First-principles data

- amorphous InGaZnO4 of low density (4.75 g/cm³), In atom (bonded to 4 O; 3.33 Å from the defect) at interstitial H (charge +1; as a hydroxyl; nearest metals In at 2.8 Å, In at 2.8 Å, Ga at 2.8 Å, In at 2.9 Å and Ga at 2.9 Å): r2SCAN meta-GGA (remark: not checked against measurements; a learned potential made the glass; without the cell's charged background, about 0.2 eV higher per unit of positive charge; with the core hole its sign may differ) initial-state In 1s core-level binding energy shift relative to the In average in the defect-free film 0.56 eV, In 1s BE shift (initial state only, same atom, defective minus pristine) 0.20 eV